Calculated properties

SnWO5 (space group Pm) by LAK (remark: doubtful: it includes the strain energy of another functional's geometry) -> heat of formation -2.06 eV per atom
L12 Ni3Fe (space group Pm-3m) by DFT-r2SCAN (remark: doubtful: it includes the strain energy of another functional's geometry) -> heat of formation -0.12 eV per atom